r2SCAN predicts that NbMn2H7 [Cc] has an atomic volume of 7.9 Å³ per atom.
a learned potential, which relaxed it where DFT didn't gives Ni4Pt2P [P4/mmm] a relaxed volume (MLIP only) of 12.44 Å³ per atom, a formation energy after relaxation with a machine-learned potential only of -0.269 eV/atom and a distance to the convex hull for the structure optimised solely with a machine-learnt potential of 64 meV/atom.